Computed values

YScInN$_3$ (space group #59), Pb substitutional on In (PbIn), 1 in 8 by DFT-HSE06 (remark: doubtful: it includes the strain energy of another functional's geometry) => ΔE$_{sub}$ 2.7 eV
Cs$_3$PoSe (space group #174), As substitutional on Po (AsPo) (site 2 of 2), 1 in 6 by r²SCAN+D3(BJ) => ΔE$_{sub}$ 2.6 eV
Zn$_7$S$_3$Se$_4$ (space group #160), P substitutional on Se (PSe) (site 2 of 4), 1 in 12 by DFT-PBEsol => ΔE$_{sub}$ 1.8 eV
Zr3Zn3N (space group Fd-3m), Cd substituting for Zr, 1 in 12 by DFT (LDA) (remark: doubtful: it includes the strain energy of another functional's geometry) => ΔE$_{sub}$ 2.3 eV
Ti$_2$IrSi$_2$ (space group #127), Au substitutional on Ir (AuIr), 1 in 8 by DFT-HSE06 => ΔE$_{sub}$ 2.3 eV
orthorhombic ZnGeN$_2$, Sn substitutional on Ge (SnGe), 1 in 8 by PET-OMat-S (machine-learned potential) => ΔE$_{sub}$ 1.2 eV
Bi$_2$Sb$_2$S$_3$Se$_3$, P substitutional on Sb (PSb) (6-fold site) in a sheet, 1 in 12 by BEEF-vdW (remark: doubtful: it includes the strain energy of another functional's geometry) => ΔE$_{sub}$ 0.8 eV
Mg2HfGa5 (space group C2/m), Si substituting for Ga (next to 8 Ga and 4 Hf), 1 in 20 by BEEF-vdW (remark: doubtful: it includes the strain energy of another functional's geometry) => ΔE$_{sub}$ 0.3 eV
Ge5Si (space group P31m), P substituting for Si, 1 in 6 by optPBE-vdW (remark: doubtful) => ΔE$_{sub}$ 0.2 eV
Ti$_5$Se$_4$ (space group #87), Si substitutional on Ti (SiTi) (12-fold site), 1 in 15 by DFT (LDA) (remark: doubtful: it includes the strain energy of another functional's geometry) => ΔE$_{sub}$ 1.0 eV
Nb$_3$Al$_2$C (space group #213), Pb substitutional on Nb (PbNb), 1 in 24 by DFT-PBEsol => ΔE$_{sub}$ 4.4 eV
Au$_3$In$_4$Bi$_3$ (space group #156), Cu substitutional on Au (CuAu) (next to 3 Au and 4 In), 1 in 9 by DFT-PBEsol => ΔE$_{sub}$ 0.4 eV
Sr$_2$ZnO$_3$ (space group #62), S substitutional on O (SO) (site 1 of 3), 1 in 24 by DFT-PBEsol => ΔE$_{sub}$ 1.8 eV
GaAl$_3$Sb$_4$ (space group #121), Bi substitutional on Sb (BiSb), 1 in 20 by DFT-HSE06 (remark: doubtful: it includes the strain energy of another functional's geometry) => ΔE$_{sub}$ 0.5 eV
GeS$_2$ (space group #122), Bi substitutional on S (BiS), 1 in 20 by DFT (LDA) (remark: doubtful: it includes the strain energy of another functional's geometry) => ΔE$_{sub}$ 1.7 eV
famatinite-type Cu$_3$AsSe$_4$, Sb substitutional on Se (SbSe), 1 in 16 by BEEF-vdW (remark: doubtful: it includes the strain energy of another functional's geometry) => ΔE$_{sub}$ 0.7 eV
Sc$_5$Co$_2$Ag (space group #69), Pd substitutional on Ag (PdAg), 1 in 4 by DFT-HSE06 => ΔE$_{sub}$ -1.5 eV
ZrSn3S6Te2 (space group Cm), Br substituting for S (site 2 of 4), 1 in 12 by r²SCAN+SOC (remark: doubtful: it includes the strain energy of another functional's geometry) => ΔE$_{sub}$ -0.4 eV
SnGe3 (space group R-3m), Si substituting for Sn, 1 in 8 by LAK => ΔE$_{sub}$ 0.1 eV
La$_2$RhSi$_3$ (space group #191), Al substitutional on Si (AlSi), 1 in 12 by N12 => ΔE$_{sub}$ 0.9 eV
purple plague (AuAl$_2$), Ge substitutional on Au (GeAu), 1 in 8 by DFT-r2SCAN => ΔE$_{sub}$ 1.5 eV
Pb$_3$O$_4$ (space group #55), Ta substitutional on Pb (TaPb) (site 1 of 2), 1 in 12 by PET-OMat-S (machine-learned potential) => ΔE$_{sub}$ -6.5 eV
Ga2SnBi2 (space group I4/mmm), Pb substituting for Sn, 1 in 5 by DFT (LDA) (remark: doubtful: it includes the strain energy of another functional's geometry) => ΔE$_{sub}$ -0.1 eV
La$_2$Pd$_4$GaAl$_3$ (space group #21), Zr substitutional on La (ZrLa), 1 in 6 by MACE-MPA-0 (machine-learned potential) (remark: doubtful) => ΔE$_{sub}$ 1.2 eV